Compound, Space group, System, Functional, Remark, Result
clean Ru(0001) surface, -, "C atom (bonded to 3 H and C) of intact adsorbed EtSH, coverage 0.99 per nm²", r2SCAN ΔSCF on r2SCAN+rVV10 geometries, "its lab check passed, but had no case like this; at best metastable, as a reacted form is lower", "C 1s core-level binding energy (CLBE, Fermi-level reference, aligned to one measured peak) 285.18 eV"
"hexafluorobutadiene adsorbed on Ge(100)-(2×1), with one H on each dimer atom", -, "coverage 0.78 per nm², intact", r2SCAN+rVV10, "at best metastable, as a reacted form is lower in r2SCAN+rVV10", Bader net charge on the adsorbed molecule or its fragments -0.05 e; vacuum energy level shift on adsorption -0.16 eV
0.25 ML O(fcc)/Ir(111)-(2×2), -, "surface Ir atom (bonded to 9 Ir, and to Ta of the adsorbate; 1.2 Å below the adsorbate-free surface's top heavy atom) beside reacted TaCl5 (split into Cl4Ta (on Ir and O) and Cl (on Ir)), coverage 0.98 per nm²", r2SCAN+rVV10, other products may be lower, smallest bonded Ir–Ir distance 2.64 Å; largest bond length d(Ir–Ir) 2.80 Å; surface–adsorbate Ir–Ta bond length 2.61 Å
"(0001) surface of GaN, three quarters of its topmost gallium atoms capped by OH and the remainder by H2O, after exchanging 1.0 OH per square nanometer for fluorine", -, 1.05 nm² cell, HSE06//r2SCAN+rVV10, the polar slab has an unscreened field; the starting surface has a lower form, valence-band maximum (VBM) of the upper half-slab on the absolute vacuum scale -7.31 eV; vacuum-referenced CBM projected on the upper half of the slab -3.10 eV
reaction Ni(CH3CH(CH3)NC(CH3)NC(CH3)CH3)(iPr-amd)* → Ni(iPr-amd)* + CH3CH(CH3)NC(CH3)NC(CH3)CH3* on Al/Ni-terminated NiAl(110), -, "iPr-amd: N,N'-diisopropylacetamidinate", r2SCAN+rVV10//rev-vdW-DF2, the same calculation in rev-vdW-DF2 missed its lab check, activation barrier relative to the adsorbed reactant 1.06 eV
amorphous indium gallium zinc oxide with an atomic ratio of In:Ga:Zn = 3:1:1, -, "O atom (bonded to 2 In and 1 Ga; 1.94 Å from the defect) at interstitial H (charge -1; as a hydroxyl; nearest metals In at 2.7 Å, In at 2.7 Å, In at 2.9 Å, In at 3.0 Å and Ga at 3.0 Å)", LAK on r2SCAN geometries, "such values missed their lab check; a learned potential made the glass; metals trap two of the electrons, and in HSE06 such forms are almost never as stable as charge +1; the sign means little, as η is near 1", NQCC C_Q for ¹⁷O -2.87 MHz
amorphous InGaZnO4 (cooled at 270 K/ps), -, "Ga atom (neighbours O at 1.83, 1.86 and 1.86 Å; H at 1.63 Å; nearest metal Zn at 2.90 Å; 1.63 Å from the defect) at an O vacancy holding one H (charge +1; as H on metal; the missing O was bonded to 2 In, 1 Ga and 1 Zn; nearest metals Ga at 1.8 Å, In at 2.2 Å, In at 2.3 Å, Zn at 2.4 Å and In at 3.6 Å)", LAK on r2SCAN geometries, such values missed their lab check; a learned potential made the glass, ⁷¹Ga NMR quadrupolar coupling parameter C_Q 14.8 MHz; EFG asymmetry parameter η 0.58
diamond cubic Si, Fd-3m, "interstitial H next to interstitial O, charge 0, spin 1/2, about Cs symmetry, nucleus: Si with 4 Si at 2.35 to 2.36 Å, 5.68 Å from the atom with the most spin, mean of 2 alike", DFT-HSE06, this charge is never the stable one; probably depends on the cell's size; the isotropic part lacks core polarization, isotropic hyperfine interaction with the ²⁹Si nucleus -35.8 MHz; anisotropic ²⁹Si hyperfine constant b (A∥ = a + 2b) -1.36 MHz
gas-phase abstraction reaction of SiH3N(CH3)2 with OH to give SiH2N(CH3)2 and H2O, -, -, transition-state theory with Eckart tunneling on ωB97M-V//ωB97X-D3(BJ), "overstated, as the saddle lies below the reactants", "log10 rate constant (cm3 molecule-1 s-1, 100 °C, high-P limit) -12.0; log10 rate constant (cm3 molecule-1 s-1, 200 °C, high-P limit) -12.1; log10 rate constant (cm3 molecule-1 s-1, 300 °C, high-P limit) -12.1; log10 rate constant (cm3 molecule-1 s-1, 400 °C, high-P limit) -12.1"
α-Al2O3(0001) slab with a fluorinated surface holding 10.2 F per nm², -, "reaction Al* + 3 F* + 3 HCl(g) → Al vacancy + AlCl3(g) + 3 HF(g) at a top Al atom (originally bonded to 3 F and 3 O), in a rebuilt form of the surface, 1.37 nm² cell", HSE06-D3(BJ)//r2SCAN+rVV10, "r2SCAN+rVV10 missed its lab check on which materials etch; the starting site has a lower form; the surface has many rebuilt forms, and lower ones may exist", overall reaction energy per atom removed 5.00 eV
gas-phase ligand-exchange TS for MoF6 + Al(CH3)2Cl → MoClF5 + Al(CH3)2F, -, "singlet path, step 1 of 2", ωB97X-D3(BJ), -, magnitude of the imaginary vibrational frequency 88 cm⁻¹; q_Hirshfeld (first reactant fragment) 0.20 e
amorphous indium gallium zinc oxide with an atomic ratio of In:Ga:Zn = 2:1:3, -, "In atom (bonded to 6 O; 3.09 Å from the defect) at interstitial H (charge -1; as H on metal; nearest metals Zn at 1.6 Å, Zn at 1.9 Å, Zn at 2.1 Å, Zn at 2.3 Å and Zn at 3.0 Å)", DFT-r2SCAN, "not checked against measurements; a learned potential made the glass; usually not the lowest form at this charge; without the cell's charged background, about 0.2 eV higher per unit of positive charge; with the core hole its sign may differ", "In 1s binding energy shift without final-state effects, relative to the In average in the defect-free film -0.91 eV; In 1s binding energy shift in the initial-state approximation, relative to the same atom without the defect 0.02 eV"
β-phase Si3N4(0001) with surface group densities of 6.0 nm⁻² (NH2) and 6.0 nm⁻² (NH), -, "reaction N-H* + Si2Cl6 → N-SiCl3* + SiHCl3 (first ligand exchange; SiCl3 = trichlorosilyl), 1.50 nm² cell", r2SCAN+rVV10, not checked against measurements, "reaction energy ΔE, separated reactants → separated products -1.21 eV; E(adsorbed products) − E(separated reactants), before desorption -1.72 eV; desorption energy of the gas-phase product 0.51 eV"
the gas-phase dissociative electron attachment e⁻ + GeMe2F2 → GeMe2F + F⁻, -, -, ωB97M-V//ωB97X-D3(BJ), not checked against measurements, thermochemical threshold Eth(0 K) 2.37 eV
gaseous TaCl3, -, name: tantalum trichloride, binary-encounter-Bethe (BEB) theory on Hartree-Fock orbitals with an ωB97M-V threshold, not checked against measurements; Hartree-Fock's electronic state may differ from DFT's; a ground state's spin is unsure; spin-contaminated, total ionization cross section at an incident electron energy of 8 eV 0.0390 Å²; total ionization cross section at an incident electron energy of 10 eV 0.502 Å²; total ionization cross section at an incident electron energy of 12 eV 0.927 Å²; total ionization cross section at an incident electron energy of 15 eV 2.14 Å²; total ionization cross section at an incident electron energy of 20 eV 5.60 Å²; total ionization cross section at an incident electron energy of 30 eV 9.86 Å²
an isolated pair of neutral Si and W atoms, -, "lowest electronic state found, the interaction energy over the bare nuclei's repulsion", scalar-relativistic r2SCAN, not checked against measurements, φ(r = 0.25 Å) 0.162; φ(r = 0.3 Å) 0.124; φ(r = 0.35 Å) 0.0966; φ(r = 0.4 Å) 0.0768; φ(r = 0.45 Å) 0.0615; φ(r = 0.5 Å) 0.0493
gaseous SiHBr2, -, name: dibromosilyl radical, r2SCAN-D4//ωB97X-D3(BJ), -, IP_ad 7.75 eV
bare Mo(110), -, "reaction CoCp(CO)2 → Co(C5H5)(CO)* + CO* (dissociative adsorption), 1.12 nm² cell", r2SCAN+rVV10, not checked against measurements, "binding energy before reaction (negative if bound) -4.54 eV; energy of reaction, from isolated reactants to product -4.57 eV; reaction energy at the most stable site found, from separated reactants to product -4.97 eV"
2H-MoS2, P63/mmc, Si on S's site, DFT-HSE06, -, minimum Si–Mo interatomic distance in charge state 0 2.39 Å; displacement of Si from the lattice site in charge state 0 0.02 Å; minimum Si–Mo interatomic distance in charge state -1 2.45 Å; displacement of Si from the lattice site in charge state -1 0.08 Å
SiH3CH2CHCH2(a) → SiH2CH2CHCH2(a) + H(a) on CoSi(100)-Co/Si, -, -, r2SCAN+rVV10//rev-vdW-DF2, not checked against measurements; the slab's lower magnetic state isn't used, "energy change of the surface reaction, each species adsorbed on its own -0.59 eV"
silica (SiO2), "P3_121, #152", "α-quartz structure, in biaxial tension in (11-20), equal strains in the plane, free along its normal", DFT-r2SCAN, "past the peak, where the crystal may have given way; past the first instability in r2SCAN", elastic strain energy per atom under a biaxial strain of 27% 972.2 meV per atom
[Pd(NH2OH)(H2O)3]2+ in water, -, "square planar, singlet, ligand bound by 1 amine N, protonated at O on N; ligand, in any protonation state: hydroxylamine", B3LYP-D4/C-PCM with no outer waters, -, Pd-N(amino) bond length 2.006 Å; min. Pd–water bond length 2.056 Å; longest Pd–water bond distance 2.084 Å
H-terminated 4H-SiC(0001) (one H per surface Si atom), -, "reaction Si-H* + BuSH → Si-SBu* + H2 (BuSH = butanethiol), 0.98 nm² cell", r2SCAN+rVV10, on the hexagonally stacked one of this polytype's two terraces, Bader charge on the reacting Si atom in the transition state 2.72 e; Bader charge on the reacting S atom in the transition state -0.36 e
amorphous indium gallium zinc oxide (In:Ga:Zn = 10:1:1 in atomic ratio) with interstitial hydrogen, -, mean over samples, HSE06 (relaxed in HSE06) + transition-state theory with r2SCAN prefactors, "a learned potential made the glass; the activation energy is too high, to judge by measurements", "activation energy of the defect's diffusivity at charge +1, 100 to 400 °C 1.43 eV"
amorphous indium gallium zinc oxide with an atomic ratio of In:Ga:Zn = 2:2:1, -, "In atom (with a share of the trapped electrons; neighbours O at 2.22, 2.23 and 2.26 Å; nearest metal Ga at 2.85 Å; 4.18 Å from the defect) at interstitial H (charge -1; as a hydroxyl; nearest metals Ga at 2.5 Å, In at 2.7 Å, Ga at 3.2 Å, In at 3.2 Å and Ga at 3.5 Å)", DFT-r2SCAN, "not checked against measurements; a learned potential made the glass; it may ionize in a larger cell; metals trap two of the electrons, and in HSE06 such forms are almost never as stable as charge +1; includes a lasting rearrangement of the glass; without the cell's charged background, about 0.2 eV higher per unit of positive charge; with the core hole its sign may differ", "In 1s binding energy shift without final-state effects, relative to the In average in the defect-free film 0.06 eV; In 1s binding energy shift in the initial-state approximation, relative to the same atom without the defect -0.34 eV"
bilayer of a-Al2O3 on top of a-InGaZnO4, -, Al atom (bonded to 3 O at 1.74 to 1.80 Å and 1 N at 1.78 Å; bonded to the added N; 0.5 Å into the amorphous Al2O3 from the interface) at an O vacancy with added N (charge -1; 0.1 Å into the amorphous InGaZnO4 from the interface) in a stack, PBEsol ΔSCF on HSE06 geometries, atoms' shifts narrowly missed their lab check; one small model of the interface; includes a wider rearrangement of the stack; the frozen core made Al's shifts 12% off in test molecules, "Al 2p CLS vs. mean BE inside defect-free a-Al2O3 -0.84 eV; aluminum 2p chemical shift excluding final-state screening, referred to the average photoemission line inside the amorphous Al2O3 film without the defect -0.56 eV; final-state contribution to the Al 2p core-level shift relative to the mean line inside defect-free amorphous Al2O3 -0.28 eV"
w-AlN with 6.25% Hf and 2.08% compensating vacancies on the cation sublattice, -, "stress-free, one quasi-random Al44Hf3N48 cell", DFT (LDA), -, longitudinal acoustic velocity along c (open circuit) 9.38 km s⁻¹
antiperovskite Y3SnC, -, r2SCAN structure, DFT-PBEsol, -, Sharvin conductance per unit area through the (001) plane 0.341 ×10¹⁵ S/m²; Sharvin conductance per unit area through the (110) plane 0.318 ×10¹⁵ S/m²; Sharvin conductance per unit area through the (111) plane 0.315 ×10¹⁵ S/m²
one N atom replacing one O atom in amorphous In-Zn oxide (In:Zn atomic ratio 1:1), -, "at an O site originally bonded to Zn at 1.97 Å, Zn at 1.98 Å, Zn at 2.02 Å, In at 2.21 Å", DD-PBE0, "a learned potential made the glass; not checked against measurements, and a related check on crystals missed; one site in one model", reaction energy ΔE for V_O (charge 0) + ½N2 → filled site (charge -1) with EF at the conduction band minimum (negative if favourable) 0.10 eV; reaction energy ΔE for V_O (charge +2) + ½N2 → filled site (charge -1) with EF at the conduction band minimum (negative if favourable) 0.44 eV
cubic diamond (carbon), -, "substitutional hydrogen (H_C), charge +1, H relaxed off the site, no free-carrier scattering", r2SCAN + T-matrix and Boltzmann transport, this method missed its lab check on dopants that give free carriers, 300 K lattice thermal conductivity at a defect density of 1E17 cm-3 2330 W m-1 K-1; phonon heat conductivity for 1 × 10¹⁸ defects per cubic centimetre at 300 K 2210 W m-1 K-1; lattice thermal conductivity at 300 K for a defect concentration of 1 × 10¹⁹ cm⁻³ 1580 W m-1 K-1; phonon thermal conductivity at 300 K and a defect density of 1 × 10²⁰ cm⁻³ 667 W m-1 K-1; lattice thermal conductivity (LTC) with 1 × 10^21 defects/cm^3 at T = 300 K 236 W m-1 K-1
Lu5Ge3, "P6_3/mcm, #193", r2SCAN structure, r2SCAN + Boltzmann transport with a constant mean free path, not checked against measurements, three-axis average of the transverse orbital MR at a field-mean free path product of 100 T nm 1.9 %; three-axis average of the transverse orbital MR at a field-mean free path product of 1000 T nm 42 %; ordinary (orbital) longitudinal magnetoresistance averaged over three axes at a field–mean-free-path product of 100 T nm 0.77 %; ordinary (orbital) longitudinal magnetoresistance averaged over three axes at a field–mean-free-path product of 1000 T nm 14 %
La-doped polar orthorhombic HfO2 (Pca2₁) with La on 6.25% of cation sites and charge-compensating vacancies on 1.56% of O sites, -, "(111) film at 0% biaxial strain, one quasi-random Hf30La2O63 cell, single domain, axis 1 the long one and 3 along the polarization as counted from fluorite", r2SCAN+rVV10, not checked against measurements, stress-form piezoelectric constant (e33) -1.41 C/m²; stress-form piezoelectric constant (e31) -1.62 C/m²; stress-form piezoelectric constant (e32) -1.51 C/m²; stress-form piezoelectric constant (e15) -0.29 C/m²; stress-form piezoelectric constant (e24) 0.58 C/m²